1. orthorhombic InAl3P4 (Pmm2): B1WC computed bandgap energy 2.22 eV